DFT results

trigonal HfMo3Se2Te6 [P3m1], -1.2% uniaxial strain along [0001] by rev-vdW-DF2 -> cell volume per atom 25 Å³/atom